Simulation summary

- Si(100)-(2×1)-H phase with all dimers doubly occupied as H–Si–Si–H, band of the symmetric C-H stretch of CH3 bonded to O (one mode per cell) at the reacting site after the step Si-H* + Hf(MeCp)2Me(OMe) → Si-Hf(MeCp)2(OMe)* + CH4, in-plane cell area of 1.2 nm²: r2SCAN+rVV10 (remark: the product may have lower forms) mean bond distance of the stretching bonds 1.099 angstrom, axial component of the bond's Cartesian interatomic force constant 28.0 eV/Å²
- amorphous SiO2 with 4.1 OH/nm², band of the O-H stretch of hydrogen-bonded OH bonded to Si (the higher in wavenumber of 2 such; 2 modes per cell) at the reacting site before the step O-H* + (O)2Hf(C5H5)(NMe2)* → (O)3Hf(C5H5)* + HNMe2 (earlier: HfCp(NMe2)3 binds at O-H and loses NMe2 as HNMe2, then the grafted group loses NMe2 as HNMe2 to another O-H), in-plane cell area of 1.5 nm²: rev-vdW-DF2 (remark: one small patch, and a learned potential made the glass) mean bond distance of the stretching bonds 0.984 angstrom
- HfO2(-111) (monoclinic, clean surface), band of the Hf-O stretch of O bonded to Hf and Mo (mixed with the Mo-O stretch of O bonded to three Hf and Mo; Hf-O stretch of O bonded to two Hf and Mo; one mode per cell) at the reacting site after the step MoO2Cl2 → MoO2Cl* + Cl*, in-plane cell area of 1.3 nm²: PBEsol (remark: the product may have lower forms) mean bond distance of the stretching bonds 2.272 angstrom
- adsorbate-free Ru(0001), band of the symmetric Ru-C stretch of CH3 bonded to three Ru (one mode per cell) at the reacting site after the step SiMe3* → SiMe2* + Me* (earlier: SiMe3(NMe2) dissociates at its bond to NMe2), in-plane cell area of 1.0 nm²: rev-vdW-DF2 (remark: the product may have lower forms) mean bond distance of the stretching bonds 2.282 angstrom